First-principles data

1. bulk monoclinic (P21/c) Hf0.5Zr0.5O2: r2SCAN+rVV10 (remark: not checked against measurements) volume per cation 34.59 Å³